formula & case & method & remark & quadrupole coupling C_Q of ¹⁷O [MHz] \\
\hline
amorphous InGaZnO4 cooled from the melt at 3 K/ps & O atom (bonded to 3 In at 2.10 to 2.14 Å), quenched structure 4, no defects & r2SCAN with semicore states & such values missed their lab check; a learned potential made the glass & 4.22 \\